Formula, Space group, Method, Result
In₂HgS₄, "Fd3̄m, no. 227", "r²SCAN, of the electrons alone, at long wavelengths", refractive index (RI) 2.778; double refraction 0.000
MgLi₂Ge₃, "P2/m, no. 10", "r²SCAN, from the optical spectrum", Drude plasma frequency 7.91 eV
HgRb₂O₂, "I4/mmm, no. 139", DFT (r2SCAN), electronic part of the relative permittivity (ε_el) 2.94; lowest optical phonon frequency at Γ 61 cm-1; frequency of the highest optical mode at the Γ point (LO–TO splitting included) 672 cm-1
WSb₂O₆, "P2₁/c, no. 14", DFT (r2SCAN), electronic part of the relative permittivity (ε_el) 6.35